First-principles data

the tantalum nitride (100) [Fm-3m]/iridium oxide (110) [P4_2/mnm] interface was studied in r2SCAN+rVV10, where its work of separation (WoS) equals 4.08 J/m^2, its minimum distance across the interface d_min equals 1.97 Å and its ΔΦ (TaN relative to IrO2) equals -2.97 eV.